Simulation summary

interstitial O at the asymmetric 53° grain boundary (12 -10 -2 3)/(-4 -6 10 13) in hcp Ru, site ranked 47 of 161 from the most stable by a learned potential, 0.77 solute atoms per nm²; r²SCAN (remark: not checked against measurements); segregation energy from its most stable site in bulk Ru (negative if bound): -1.31 eV